DFT results

* tetragonal Zn2SnSiP4 (I-4, No. 82), selenium at the phosphorus position (SeP), 1 out of 16: SCAN+rVV10 calculated maximum gap around the Fermi energy 1.170 eV, calculated ε(lowest unoccupied) − ε(highest occupied) 0.000 eV
* monoclinic LaLu5N6 (C2/m, No. 12): r2SCAN volumetric mass density 10.71 g/cm^3, mean NN distance 2.346 Å, cell length a 5.935 Å, b-axis length 10.28 Å, c 5.920 Å, cell angle beta (conventional cell) 109.5 degrees
* orthorhombic FeCo3Ni12 (Amm2, No. 38): HISS max. atomic spin moment ms 3.421 μ_B
* Sc2Co6B (Fm-3m): r2SCAN electronic density of states near the Fermi level (within about 0.4 eV) 0.969 states/eV per atom
* orthorhombic Hf2TiMoN2 (Amm2, No. 38), phosphorus at the nitrogen position (PN) (next to 4 Hf, 1 Mo and 1 Ti), 1 out of 8: HSE06 electronic density of states near the Fermi level (within about 0.4 eV) 0.392 states/eV per atom
* monoclinic Ni5O8 (C2/m, No. 12), (100) face, 9.0 Å slab: r2SCAN+rVV10 (remark: not the ground state) max. atomic spin moment ms 1.555 μ_B
* rhombohedral Ga5P2Sb3 (R3m, No. 160): PBEsol VRH shear modulus G 36.46 GPa, isotropic Young's modulus in the Voigt–Reuss–Hill (VRH) scheme 91.10 GPa, elastic constant C11 113.6 GPa, elastic constant C12 35.25 GPa, elastic constant C13 29.99 GPa, elastic constant C33 127.8 GPa
* tetragonal BeCu2Br4 (I-42m, No. 121), (100) face, 5.6 Å slab: r2SCAN+SOC VBM depth below vacuum 5.7 eV
* hexagonal caesium tetrafluoroaluminate (P-62m, No. 189), tin at the aluminum position (SnAl), 1 out of 6: r2SCAN (remark: doubtful: two programs disagree under PBEsol) substitution energy 6.9 eV
* orthorhombic SrRh2Zn2 (Fmmm, No. 69): HSE06 electronic density of states near the Fermi level (within about 0.4 eV) 0.314 states/eV per atom
* rhombohedral Ga3Al5As6Sb2 (R3m, No. 160): PBEsol B0 64 GPa
* BaGaSbF (P4/nmm), (101) surface, 8.3 Å film: TM VBM depth below vacuum 3.9 eV
* monoclinic BaIrCu (C2/m, No. 12), strontium at the barium position (SrBa), 1 out of 12: PBEsol substitution energy -0.1 eV
* CrAuF6 (R-3), neutral Cr vacancy, 32-atom cell, from the pure elements: r2SCAN (remark: doubtful) E_f 10.3 eV
* tetragonal Pt5GaBi (P4/mmm, No. 123), antimony at the bismuth position (SbBi), 1 out of 4: r2SCAN cell length a 3.970 Å, c 7.675 Å, average distance from the dopant site to its 8 nearest neighbors 2.741 Å, relative variation of the volume per atom -1.019 %
* monoclinic Sc4GeTe4 (C2/m, No. 12): MVS electronic density of states near the Fermi level (within about 0.2 eV) 0.053 states/eV per atom